DFT results

With LAK with a full core hole on r²SCAN geometries, we obtain for an O atom (of a hydroxyl; neighbours Zn at 2.10 Å (which has 4 O), In at 2.24 Å (6 O), In at 2.30 Å (6 O); H at 0.984 Å; 0.98 Å from the defect) at interstitial H (charge +1; as a hydroxyl; nearest metals Zn at 2.4 Å, Zn at 2.4 Å, In at 2.5 Å, In at 2.6 Å and In at 2.7 Å) in amorphous In-Ga-Zn-O (In:Ga:Zn = 2:1:3) (remark: such values missed their lab check; a learned potential made the glass) an O K-edge XANES onset shift (same atom, with defect minus without) of 2.01 eV and a centre-of-gravity shift of the O K-edge absorption spectrum with respect to the same atom in the defect-free cell of 0.91 eV. With LAK with a full core hole on r²SCAN geometries, we obtain for an O atom (of a hydroxyl; neighbours Ga at 1.81 Å (which has 4 O), Zn at 1.98 Å (4 O); H at 0.966 Å; 0.97 Å from the defect) at interstitial H (charge +1; as a hydroxyl; nearest metals Ga at 2.4 Å, Zn at 2.6 Å, Ga at 3.2 Å, In at 3.2 Å and Ga at 3.4 Å) in amorphous InGaZnO4 of low density (4.75 g/cm³) (remark: such values missed their lab check; a learned potential made the glass; includes a lasting rearrangement of the glass) an O K-edge XANES onset shift (same atom, with defect minus without) of 2.20 eV and a centre-of-gravity shift of the O K-edge absorption spectrum with respect to the same atom in the defect-free cell of 0.93 eV.